Compound; Space group; Case; Theory; Remark; Result
molysite (FeCl3); R-3; (10-14) surface, ending in Cl over FeCl2, from the bulk band edges; HSE06; -; electron affinity 5.9 eV
monoclinic HfO2; -; interstitial Ni diffusion, 2+ charge state; HSE06; "At the highest saddle the closed shell isn't the lowest electronic state; If the spin changes on the way, to 2 unpaired electrons, the barrier in r2SCAN could be as low as 3.27 eV; If the spin changes on the way, to 2 unpaired electrons, the barrier in HSE06 could be as low as 3.10 eV; this method missed its lab check"; migration barrier (within the (1 0 0) plane) 3.91 eV
powellite (CaMoO4); -; (001) face, terminated by 2 O over CaMo; r2SCAN; -; outer atoms move out from slab middle (O) -0.04 Å
Cu2GaAlO4; P-3m1; (11-20) surface, ending in Cu2GaAlO4 over Cu2GaAlO4; r2SCAN; -; surface energy 1.3 J/m²
wurtzite AlN; P63mc; S on N's site next to Si on Al's site; HSE06; -; "net spin moment (charge +2) 0 μB; net spin moment (charge +1) 1 μB; net spin moment (charge 0) 0 μB"
rhombohedral ordered CdTe0.25Se0.75; R3m, no. 160; V_Cd center, at (0, 0, 0) on Wyckoff site 3a, growth optimized to form this defect; r²SCAN+rVV10 with HSE06 band edges; further charges may be stable; "formation energy with Fermi level at valence band top (charge +1) 1.59 eV; formation energy with Fermi level at valence band top (charge -1) 1.68 eV; formation energy with Fermi level at valence band top (charge -2) 2.29 eV"
trigonal Ca3Al3SbSi2O14; P321, no. 150; Al–Si antisite pair, charge: 0; r2SCAN; -; energy to exchange two nearby atoms 1.09 eV
Sr4As2O; I4/mmm; Sr vacancy, site 4c at 0 0.5 0; r²SCAN+rVV10 with HSE06 band edges; further charges may be stable; emission width at 300 K (electron capture at charge -1) 0.35 eV
triclinic CuP10; P-1, no. 2; V_P center, crystallographic site 2i, (x, y, z) = (0.17, 0.13, 0.01); r²SCAN+rVV10 with HSE06 band edges; -; "unpaired electrons (charge +1) 0.00; unpaired electrons (charge 0) 1; unpaired electrons (charge -1) 0.00"
B4 ZnO; -; V_O–In_Zn complex; HSE06; -; "binding energy (positive if they attract) (In_Zn(+1) + v_O(+2) → In_Zn–v_O(+3)) -1.29 eV; binding energy (positive if they attract) (In_Zn(+1) + v_O(0) → In_Zn–v_O(+1)) 0.57 eV"
chalcopyrite AgGaSe2; I-42d; interstitial H, in the growth that favours it most; r²SCAN+rVV10 with HSE06 band edges; -; formation energy with Fermi level in mid gap 1.54 eV
hexagonal Ca5Ir3O12; P-62m, no. 189; neutral V_O center, oxygen-rich environment, lattice site 3f at (x, y, z) = (0.8, 0, 0); r2SCAN; -; defect formation energy 3.5 eV